* a-SiO2 (1.4 free OH nm⁻²), etch step (*O)3Si(OH) + HF(g) → (*O)2SiF(OH) + *OH (HF breaking the Si-O back bond, with a neighbouring group of the surface as the proton's relay), at the Si that starts bonded to O at 1.62, O at 1.63, O at 1.65 and O at 1.66 Å, whose 1.63 Å bond breaks, 1.45 nm² cell: HSE06-D3(BJ)//r²SCAN+rVV10 with a ωB97M-V cluster correction (remark: not checked against measurements; one patch of a glass that a learned potential made; one site of one small amorphous model; the surface is metastable, as it has a lower form) adsorption energy before reaction (negative if bound) -0.36 eV
* H-passivated Si(110), reaction PH3(g) + H* → PH2* + H2(g) (exchange with a surface group; the two bonds swap partners) at a surface Si atom, 1.25 nm² cell: ωB97M-V//r²SCAN+rVV10 with a CCSD(T) cluster correction (remark: not checked against measurements) adsorption energy before reaction (negative if bound) -0.17 eV, reaction energy (from the separated reactants to the separated products) -0.14 eV, reaction energy (from the separated reactants to the adsorbed products, before desorption) -0.18 eV, desorption energy of the gaseous product 0.04 eV
* otherwise H-covered Si(001)-2×1, reaction SiH3Cl(g) → SiH3* + Cl* (dissociative adsorption; SiH3 goes to the Ge atom and Cl to the Si atom) at the two atoms of one dimer (bare Si and bare Ge), 2.36 nm² cell: HSE06-D3(BJ)//r²SCAN+rVV10 (remark: not checked against measurements) adsorption energy before reaction (negative if bound) -0.53 eV, reaction energy (from the separated reactants to the product) -2.32 eV
* β-Si3N4(0001) (Cl: 6.0 nm⁻², NH: 6.0 nm⁻²), etch step (*N)2(*NH)SiCl + HCl(g) → (*N)2SiCl2···*NH2 (HCl adding across the Si-N back bond (to *NH)), 1.50 nm² cell: rev-vdW-DF2//r²SCAN+rVV10 (remark: not checked against measurements) adsorption energy before reaction (negative if bound) -0.16 eV, reaction energy (from the separated reactants to the product) 1.66 eV
* clean silicon (001) 2×1 surface with one carbon atom in the nearest like top-layer site not bonded to the site, reaction PH3(g) → PH2* + H* (dissociative adsorption) at the two atoms of one dimer (bare Si and bare Si), 2.36 nm² cell: HSE06-D3(BJ)//r²SCAN+rVV10 (remark: not checked against measurements) adsorption energy before reaction (negative if bound) -1.37 eV, reaction energy (from the separated reactants to the product) -2.44 eV
* hydroxylated monoclinic HfO2(-111), with 2.3 terminal OH and 2.3 bridging OH per nm², reaction O-MoF5* + H2O → O-MoF4(OH)* + HF (co-reactant's ligand exchange; following O-H* + MoF6 → O-MoF5* + HF; the grafted Mo is bonded to two O of the surface), 1.31 nm² cell: HSE06-D3(BJ)//r²SCAN+rVV10 (remark: not checked against measurements; the reference surface relaxed to a lower form) adsorption energy before reaction (negative if bound) -1.40 eV, reaction energy (from the separated reactants to the separated products) 0.24 eV, reaction energy (from the separated reactants to the separated products, at the best site found) 0.19 eV, reaction energy (from the separated reactants to the adsorbed products, before desorption) -0.43 eV, desorption energy of the gaseous product 0.67 eV
* H-passivated Ge(111), reaction Si3H8(g) + H* → SiH3* + Si2H6(g) (exchange with a surface group; the two bonds swap partners) at a surface Ge atom, 1.25 nm² cell: rev-vdW-DF2//r²SCAN+rVV10 (remark: not checked against measurements) adsorption energy before reaction (negative if bound) -0.31 eV, reaction energy (from the separated reactants to the separated products) -0.37 eV, reaction energy (from the separated reactants to the adsorbed products, before desorption) -0.61 eV, desorption energy of the gaseous product 0.24 eV
* fluorinated (0001)-oriented alpha-phase Al2O3, fluorine areal density 15.3×10¹⁴ cm⁻², ligand transfer F* + SiHCl(CH3)2 → Cl* + SiHF(CH3)2, which hands Cl to a top Al atom (originally bonded to 3 O and 3 F), 1.37 nm² cell: RPBE//r²SCAN+rVV10 (remark: not checked against measurements) adsorption energy before reaction (negative if bound) 0.15 eV, reaction energy (from the separated reactants to the separated products, in the surface's lowest form found) 0.96 eV